Computed values

B3LYP-D4/C-PCM with 12 explicit outer waters gives [Fe(C₄H₅O₆)(H₂O)₄]+ in aqueous media (octahedral, quintet, ligand bound by 1 alcohol OH and 1 carboxyl O, protonated at alcohol O, carboxyl O and coordinated alcohol O; ligand, in any protonation state: L-tartrate) an average bond distance between Fe and the carboxyl O of the ligand of 2.090 angstrom, an average iron–alcohol OH bond length of 2.174 angstrom, a mean iron–oxygen distance for inner-sphere water ligands of 2.185 angstrom, a number of solute–outer water hydrogen bonds with the solute as donor of 9 and a number of H-bonds accepted by the solute from the outer waters of 6.